Computed values

## C20H12I2N4O4 (space group Cc)
r2SCAN+D3(BJ) results
formation energy per atom: -0.15 eV atom⁻¹

## Cs2LiNF6 (space group Fm-3m), under an applied pressure of 6 GPa
DFT-r2SCAN results
frequency of the lowest Γ-point optical mode (negative values denote imaginary frequencies): -349.9 1/cm